We ran DFT-PBEsol on a slab model of the (001) surface of Pd₂Te (≈12 Å thick, Pd → Pt substitution at the outermost Pd sites) and found that its D(E) averaged from about 0.2 eV below to about 0.2 eV above EF is 0.498 states/eV per atom. We ran DFT (r2SCAN) on a (001) slab of Co₄Ni (Immm) (6.1 Å thick layer) and found that its D(E) averaged from about 0.2 eV below to about 0.2 eV above EF is 0.870 states/eV per atom, its degree of spin polarisation around EF is -71.96 % and its maximum local spin moment is 1.955 Bohr magnetons. When a (110) slab of Ti₃Ru₂Pt (P4/mmm) (8.8 Å thick layer) is calculated with hybrid DFT (HSE06), the D(E) averaged from about 0.2 eV below to about 0.2 eV above EF is 0.406 states/eV per atom. We ran r2SCAN+rVV10 on a (100) slab of Ti₆CoCu (I4/mmm) (6.3 Å thick layer) and found that its D(E) averaged from about 0.2 eV below to about 0.2 eV above EF is 1.269 states/eV per atom. When a slab model of the (11-20) surface of AlB₂ (aluminium diboride) (≈8 Å thick, Al → Sc substitution at the outermost Al sites) is calculated with MS-PBEl, the D(E) averaged from about 0.2 eV below to about 0.2 eV above EF is 0.227 states/eV per atom. When a (11-20) slab of SrTiSb₂ (R-3m) (8.2 Å thick layer) is calculated with DFT-PBEsol, the D(E) averaged from about 0.2 eV below to about 0.2 eV above EF is 0.489 states/eV per atom. We ran DFT (r2SCAN) on the (001) surface of Ti2Ga (Cmcm) (11.3 Å film) and found that its D(E) averaged from about 0.2 eV below to about 0.2 eV above EF is 1.225 states/eV per atom. When Ir₅Rh₄Co (P4/mmm) is calculated with DFT (r2SCAN), the D(E) averaged from about 0.2 eV below to about 0.2 eV above EF is 1.112 states/eV per atom, the degree of spin polarisation around EF is -2.95 % and the maximum local spin moment is 1.926 Bohr magnetons. When a (10-10) slab of Ca₃AuIn₃Ge₂ (P-62m) (12.7 Å thick layer) is calculated with optB88-vdW, the D(E) averaged from about 0.2 eV below to about 0.2 eV above EF is 0.353 states/eV per atom. When the (10-10) surface of Ca6PdBi2 (P-62m) (14.5 Å film) is calculated with DFT-PBEsol, the D(E) averaged from about 0.2 eV below to about 0.2 eV above EF is 0.603 states/eV per atom. When a (110) slab of MgLaCuZn (F-43m) (4.9 Å thick layer) is calculated with DFT (r2SCAN), the D(E) averaged from about 0.2 eV below to about 0.2 eV above EF is 0.608 states/eV per atom. We ran HSE12s+SOC on a (100) slab of MgNiIn (Pnma) (4.3 Å thick layer) (remark: doubtful) and found that its D(E) averaged from about 0.2 eV below to about 0.2 eV above EF is 0.721 states/eV per atom. We ran HSE12 on SnGeTe3 (Ima2) and found that its D(E) averaged from about 0.2 eV below to about 0.2 eV above EF is 0.300 states/eV per atom. When a (110) slab of TiNbCN (I4₁md) (4.6 Å thick layer) is calculated with DFT (r2SCAN), the D(E) averaged from about 0.2 eV below to about 0.2 eV above EF is 0.461 states/eV per atom. We ran DFT-PBEsol on the (11-20) surface of Ag3Cu (R-3m) (5.6 Å film) and found that its D(E) averaged from about 0.2 eV below to about 0.2 eV above EF is 0.360 states/eV per atom. We ran hybrid DFT (HSE06) on a (110) slab of Pd₄Cu₅ (I4/mmm) (17.0 Å thick layer) and found that its D(E) averaged from about 0.2 eV below to about 0.2 eV above EF is 0.240 states/eV per atom.